Computed values

compound & space group & method & V/N [A^3/atom] \\
\hline
CeCo2Ni2Si & Cmmm & r2SCAN & 13.6 \\